Formula & Symmetry & Case & experiment & Functional & E_vac − E_CBM [eV] \\
\hline
6H-ZnSe & - & (11-20) facet, top layer ZnSe, then ZnSe, from the bulk band edges & ZnSe (cubic, F-43m): electron affinity 4.09 eV & r2SCAN & 4.05 \\
SrB12H12 & No. 159 & (10-10) facet, top layer H, then half a layer of H, BH and BH, from the bulk band edges & - & r2SCAN & 1.67 \\
BeHgTe2 & No. 122 & (101) facet, top layer half a layer of Te, then Hg, from the bulk band edges & - & r²SCAN+rVV10 & 4.02 \\
Ba4Hf3TiO12 & Amm2 & (100) surface, ending in BaO over HfO2, BaO, HfO2, BaO and HfO2, from the bulk band edges & - & r2SCAN & 0.53 \\
NiSeO3 & No. 62 & (001) facet, top layer O, then 2 O, from the bulk band edges & - & HSE06 & 2.71 \\
AuLaOSe & No. 67 & (001) facet, top layer half a layer of Au, then Se, from the bulk band edges & - & r2SCAN & 4.49 \\
CaBa2O2F2 & No. 139 & (101) facet, top layer half a layer of CaO, then F, from the bulk band edges & - & HSE06 & 0.12 \\
wurtzite InAs & P63mc & (11-20) surface, ending in InAs over InAs, from the bulk band edges & InAs (phase not stated): electron affinity 4.9 eV (vacuum-cleaved surface) & HSE06 & 4.64 \\
C10H8CdClN3O2 & No. 2 & (010) facet, top layer Cl, then 2 H, from the bulk band edges & - & HSE06 & 3.31 \\
BaSr2TiO5 & Immm & (012) surface, ending in Sr over BaTiO5, from the bulk band edges & - & HSE06 & 0.78 \\
BaZrV2O8 & P-3m1 & (10-12) surface, ending in O over O, from the bulk band edges & - & r2SCAN & 4.20 \\
BaZnC2O6 & No. 148 & (01-12) facet, top layer O, then C, O, O and BaZn, from the bulk band edges & - & r2SCAN & 2.87 \\
2H-AgCoO2 & P63/mmc & (11-20) surface, ending in AgCoO2 over AgCoO2, from the bulk band edges & - & HSE06 & 3.31 \\
SrGe(PO4)2 & C2/m & (11-2) surface, ending in O over O and 2 O, from the bulk band edges & - & HSE06 & 2.62 \\
MoLaN3 & No. 161 & (11-20) facet, top layer half a layer of N, then half a layer of N and N, from the bulk band edges & - & HSE06 & 3.70 \\
CrN & Immm & (101) surface, ending in N over Cr, from the bulk band edges & - & HSE06 & 5.09 \\